Simulation summary

mBJ run on BaSrBi4O12 in C2/m, +1.6% biaxial strain in the (001) plane, other dimensions held finished: average electron effective mass = 0.65 m0
DFT (PBEsol) run on MgTe₂O₅ in C2/c finished: ΔHf = -1.57 eV/atom
HSE06 hybrid DFT run on Co₃CuAl₃ in R3m finished: magnetization M = 0.72 μB per atom
TASK run on ordered YGa₀.₅Al₀.₅N₂ in C2/m, -1% uniaxial deformation along [010] finished: orientationally averaged effective hole mass (harmonic average) = 0.604 m0
HSE06 hybrid DFT run on ZnN₆ in C2, (010) plane strained biaxially by +1.6% finished: computed minimum direct band gap = 5.131 eV, orientationally averaged effective hole mass (harmonic average) = 1.917 m0, energy difference ΔE with respect to the unstrained lattice = 0.304 meV/atom, average in-plane normal stress (+ tensile, − compressive) = 0.459 GPa
r2SCAN meta-GGA run on KHCl2 in R-3m finished: G_VRH = 1.64 GPa, VRH Young's modulus = 4.72 GPa, second-order elastic constant C11 = 14.21 GPa, second-order elastic constant C12 = 9.63 GPa, second-order elastic constant C13 = 11.56 GPa
MACE-MPA-0 (machine-learned potential) run on SrLaAgS2Se in Cmcm finished: V/N = 26.8 Å^3/atom
r2SCAN meta-GGA run on Co3PtCu4 in P2/m, -1.6% biaxial strain in the (001) plane finished: lattice parameter a = 5.199 Å, b-axis length = 2.579 Å, lattice constant c = 7.094 Å, density = 10.93 g cm⁻³, average nearest-neighbor distance = 2.501 Å, distance from platinum to the closest atom in its first coordination shell = 2.579 Å